In the lab, ZnO (P63mc) shows a thermal conductivity of 54 W/(m K) (single crystal, along c, 300 K). r2SCAN meta-GGA predicts that wurtzite ZnO [P63mc] (temperature: 300) has a lattice thermal conductivity along c at 300 K by the Boltzmann equation in r2SCAN of 53.11 W/(m K).

HSE06 hybrid DFT gives orthorhombic CaOsB2 [Pnma] a computed band gap of 0.00 eV.